DFT results

## W5ReC6 in P-62m
r²SCAN results
bulk modulus B: 412 GPa

## cubic tungsten dinitride in Pa$\bar{3}$, no. 205
r²SCAN results
bulk modulus B: 333 GPa

## Sc3V7C8 in I4/m
PBEsol results
bulk modulus B: 217 GPa

## rhombohedral AsCo$_{2}$O$_{6}$Ta in R$\bar{3}$, no. 148
r2SCAN+U+rVV10 results
bulk modulus B: 62 GPa

## orthorhombic Ba$_{2}$Ga$_{12}$La$_{5}$Sr in Pmm2, no. 25
r2SCAN+rVV10 results
bulk modulus B: 44 GPa

## NaAgNi2V2O8 in P-1
r2SCAN+U+rVV10 results
bulk modulus B: 86 GPa

## tetragonal Ag$_{6}$InMg in P4/mmm, no. 123
r²SCAN results
bulk modulus B: 92 GPa

## BiSbO3 in P21/c
r²SCAN results
bulk modulus B: 37 GPa

## hexagonal-diamond germanium
r²SCAN results
bulk modulus B: 71 GPa
experiment: Ge (Fd-3m): bulk modulus 77.2 GPa

## MgZn2Te3O12 in P4/m
PBEsol results
bulk modulus B: 77 GPa

## cubic copper vanadium selenide in P$\bar{4}$3m, no. 215
r²SCAN results
bulk modulus B: 40 GPa

## cubic CaMg$_{26}$O$_{27}$ in Fm$\bar{3}$m, no. 225
r2SCAN+rVV10 results
bulk modulus B: 167 GPa

## tetragonal Al$_{2}$O$_{6}$SrTh in P4/mmm, no. 123
r²SCAN results
bulk modulus B: 209 GPa

## monoclinic Bi$_{4}$NiRh in Cm, no. 8
r2SCAN+rVV10 results
bulk modulus B: 52 GPa

## monoclinic Ga$_{2}$InSb$_{3}$ in Cc, no. 9
r2SCAN+rVV10 results
bulk modulus B: 52 GPa

## triclinic NbNiO$_{3}$ in P$\bar{1}$, no. 2
r2SCAN+rVV10 results
bulk modulus B: 197 GPa

## tetragonal Ba$_{3}$Cl$_{2}$O$_{5}$Sc$_{2}$ in I4/mmm, no. 139
r²SCAN results
bulk modulus B: 73 GPa

## orthorhombic IrSbSr in Pnma, no. 62
r2SCAN+rVV10 results
bulk modulus B: 98 GPa

## orthorhombic Nb$_{2}$O$_{4}$Sr in Pnma, no. 62
r²SCAN results
bulk modulus B: 177 GPa

## orthorhombic LiNi$_{2}$O$_{4}$Sc in Cmmm, no. 65
r2SCAN+U+rVV10 results
bulk modulus B: 165 GPa

## hexagonal AlC$_{3}$W$_{4}$ in P6$_{3}$/mmc, no. 194
r²SCAN results
bulk modulus B: 306 GPa

## Al16P8I13Br11 in P1
r²SCAN results
bulk modulus B: 17 GPa

## MgV2O6 in R-3
r²SCAN results
bulk modulus B: 72 GPa

## orthorhombic AlCaLaSi in Amm2, no. 38
r²SCAN results
bulk modulus B: 53 GPa

## orthorhombic Br$_{2}$Cs$_{2}$HfI$_{4}$ in Imm2, no. 44
r2SCAN+rVV10 results
bulk modulus B: 14 GPa

## cubic Hf$_{3}$Pt$_{3}$Sb$_{4}$ in I$\bar{4}$3d, no. 220
r²SCAN results
bulk modulus B: 142 GPa

## tetragonal B$_{4}$N$_{12}$NaSr$_{11}$ in P4/mmm, no. 123
r²SCAN results
bulk modulus B: 70 GPa

## GeO2 in P-3m1
r2SCAN+rVV10 results
bulk modulus B: 85 GPa
experiment: GeO2 (amorphous): bulk modulus 23.9 GPa

## triclinic lanthanum dimolybdate in P$\bar{1}$, no. 2
r2SCAN+U results
bulk modulus B: 95 GPa

## monoclinic AlO$_{32}$Ti$_{15}$ in Cm, no. 8
r2SCAN+U results
bulk modulus B: 192 GPa

## Ir3O8 in R-3
r²SCAN results
bulk modulus B: 145 GPa

## tetragonal IrTi
PBEsol results
bulk modulus B: 249 GPa